First-principles data

With r2SCAN+rVV10, we obtain for the (110) surface of MgNi2Sb in Fm-3m (8.6 Å film) a surface energy per unit area of 1.02 J/m².
With LDA, we obtain for the (100) surface of Ca2AsH in P4/nmm (10.9 Å film) (remark: doubtful: it includes the strain energy of another functional's geometry) a surface energy per unit area of 0.76 J/m².
Calculations on a (111) slab of cubic Mg₂Ge (film thickness 14.7 Å) with LDA (remark: doubtful: it includes the strain energy of another functional's geometry) yield a surface energy per unit area of 0.70 J/m².
Calculations on a (100) slab of SrRuSb₂ in P4/nmm, no. 129 (film thickness 4.4 Å) with PET-OMAD-S (machine-learned potential) yield a surface energy per unit area of 0.82 J/m².
With r2SCAN+SOC, we obtain for a (100) slab of LaRhPdSi₂ in I4̄m2, no. 119 (film thickness 6.2 Å) (remark: doubtful: it includes the strain energy of another functional's geometry) a surface energy per unit area of 1.44 J/m².
With PET-OMat-S (machine-learned potential), we obtain for a (110) slab of CaZn₂Al₂ in P4/nmm, no. 129 (film thickness 4.1 Å) a surface energy per unit area of 0.86 J/m².
Calculations on a (101̄0) slab of Ba₂SrAu₆ in P6/mmm, no. 191 (film thickness 21.4 Å) with r²SCAN yield a surface energy per unit area of 0.72 J/m².
Calculations on a (100) slab of Ti₄CoCu₃ in I4mm, no. 107 (film thickness 8.6 Å) with GGA-PBEsol yield a surface energy per unit area of 1.94 J/m².
Calculations on a (001) slab of Ta₂WO₆ in P4₂/mnm, no. 136 (film thickness 12.7 Å) with r²SCAN yield a surface energy per unit area of 2.08 J/m².
With MS2, we obtain for a (101̄0) slab of Pb₅SnS₄Se₂ in P3̄m1, no. 164 (film thickness 10.9 Å) (remark: doubtful: it includes the strain energy of another functional's geometry) a surface energy per unit area of 0.40 J/m².
With HSE, we obtain for the (10-10) surface of Mg4IrRh3 in R-3m (6.3 Å film) (remark: doubtful: it includes the strain energy of another functional's geometry) a surface energy per unit area of 2.02 J/m².
Calculations on a (100) slab of Cu₂Ge₃O₈ in C2/m, no. 12 (film thickness 9.6 Å) with r²SCAN (remark: not the ground state) yield a surface energy per unit area of 0.65 J/m².
Calculations on a (100) slab of ZrCuGa in Pnma, no. 62 (film thickness 6.5 Å) with r²SCAN yield a surface energy per unit area of 2.12 J/m².
Calculations on a (110) slab of TaRuO₄ in I4₁md, no. 109 (film thickness 9.6 Å) with r²SCAN yield a surface energy per unit area of 1.52 J/m².
Calculations on a (101) slab of CaCu₄Zn₄ in I4/m, no. 87 (film thickness 11.4 Å) with PET-MAD-S 1.6 (machine-learned potential) yield a surface energy per unit area of 1.28 J/m².
Calculations on a (100) slab of LaAu₂ZnGa in I4̄m2, no. 119 (film thickness 6.5 Å) with PET-OMat-S (machine-learned potential) yield a surface energy per unit area of 0.91 J/m².
With HSE, we obtain for the (11-20) surface of Zr3C2 in R-3m (5.0 Å film) (remark: doubtful: it includes the strain energy of another functional's geometry) a surface energy per unit area of 2.74 J/m².
With BEEF-vdW, we obtain for a (001) slab of ScGa₂AlO₆ in C2/c, no. 15 (film thickness 7.7 Å) (remark: doubtful: it includes the strain energy of another functional's geometry) a surface energy per unit area of 1.36 J/m².
Calculations on the (11-20) surface of Zr2InN in R-3m (8.1 Å film) with GGA-PBEsol yield a surface energy per unit area of 1.82 J/m².
With GGA-PBEsol, we obtain for a (110) slab of Ru₂RhAl₃ in P4/mmm, no. 123 (film thickness 6.3 Å) a surface energy per unit area of 2.47 J/m².
Calculations on the (010) surface of La5IrGa2 in Pbam (6.0 Å film) with HSE12s (remark: doubtful: it includes the strain energy of another functional's geometry) yield a surface energy per unit area of 0.81 J/m².
With PET-MAD-S 1.6 (machine-learned potential), we obtain for the (010) surface of CaAuZn2 in Cmcm (9.9 Å film) a surface energy per unit area of 0.81 J/m².
With HSE, we obtain for a (100) slab of V₂PtSi₂ in P4/mbm, no. 127 (film thickness 6.2 Å) (remark: doubtful: it includes the strain energy of another functional's geometry) a surface energy per unit area of 2.24 J/m².
Calculations on a (110) slab of monoclinic LaNbO₄ (film thickness 9.8 Å) with GGA-PBEsol yield a surface energy per unit area of 0.98 J/m².
With PET-OMat-S (machine-learned potential), we obtain for a (110) slab of Mg₃AuZn₂ in P4/mmm, no. 123 (film thickness 7.0 Å) a surface energy per unit area of 0.68 J/m².
Calculations on a (110) slab of Nb₂CrMn in Fm3̄m, no. 225 (film thickness 8.6 Å) with GGA-PBEsol yield a surface energy per unit area of 2.88 J/m².
With GGA-PBEsol, we obtain for the (010) surface of Hg3S2Te in Cc (6.5 Å film) a surface energy per unit area of 0.22 J/m².
With GGA-PBEsol, we obtain for a (110) slab of MoMn₂Ga in P4/mmm, no. 123 (film thickness 4.2 Å) (remark: doubtful) a surface energy per unit area of 1.93 J/m².
Calculations on the (100) surface of ZrPt8 in I4/mmm (8.4 Å film) with r²SCAN yield a surface energy per unit area of 2.23 J/m².
With optB88-vdW, we obtain for a (111) slab of Cs₂WBr₆ in Fm3̄m, no. 225 (film thickness 12.2 Å) (remark: doubtful: it includes the strain energy of another functional's geometry) a surface energy per unit area of 0.20 J/m².
Calculations on a (110) slab of SrCaHgP₂ in Cmc2₁, no. 36 (film thickness 12.3 Å) with GGA-PBEsol yield a surface energy per unit area of 1.00 J/m².
With HSE, we obtain for a (112̄0) slab of MgLaNi₂P₂ in P3̄m1, no. 164 (film thickness 7.9 Å) (remark: doubtful: it includes the strain energy of another functional's geometry) a surface energy per unit area of 1.13 J/m².